DFT results

| Formula | Space group | Case | Theory | Result |
|---|---|---|---|---|
| AgCuCdSiTe4 | I-4 | Au substituting for Cd, 1 in 5 | r2SCAN+D4 | ΔE_sub 1.1 eV |
| In3GaAl4Sb8 | Pm | - | DFT-r2SCAN | lattice constant a 7.735 Å; b-axis length 4.464 Å; lattice constant c 14.80 Å |
| orthorhombic Ga5Ge | Cmmm | - | DFT-PBEsol | electronic density of states near the Fermi level (within about 0.2 eV) 0.365 states/eV per atom |
| tetragonal hafnium diantimonide | I4/mcm | - | DFT-HSE06 | calculated bandgap energy 0.0 eV |
| tetragonal Hf4TaNb3N4 | I4mm | - | DFT-r2SCAN | theoretical density 12.09 g/cm3; average nearest-neighbor distance ⟨d_NN⟩ 2.187 Å; lattice constant a 4.657 Å; lattice constant c 15.57 Å; average distance from Nb to the nearest atom 2.200 Å; average distance from Ta to the nearest atom 2.175 Å |
| orthorhombic HfMoO4 | Cmmm | (100) surface plane, thickness t = 6.7 Å | DFT-PBEsol | net magnetic moment μ 0.0 μB/atom |
| ZrMoWO8 | Cc | - | PET-MAD-S 1.6 (machine-learned potential) | polycrystalline shear modulus in the Voigt-Reuss-Hill approximation 43.11 GPa; Young's modulus E in the Hill approximation 112.2 GPa; highest zone-center phonon frequency of the computed cell 989.0 cm-1; mixing energy relative to ZrMo2O8 and ZrW2O8 in the C2/c structure 2.870 meV per atom; polycrystalline Poisson's ratio ν (Hill average) 0.302; isotropic aggregate V_P 5.110 km/s |
| Mg3Y3AuCu2 | P31m | neutral Au-on-Cu antisite, 27-atom cell | DFT-r2SCAN | electronic density of states near the Fermi level (within about 0.4 eV) 0.794 states/eV per atom |